DFT results

When Cu substituting for Pb (site 2 of 3) in Pb6STe5 [P-3m1] (1 in 24) is calculated with HSE06, the calculated widest gap near the Fermi level is 0.913 eV and the calculated gap between filled and empty levels is 0.000 eV.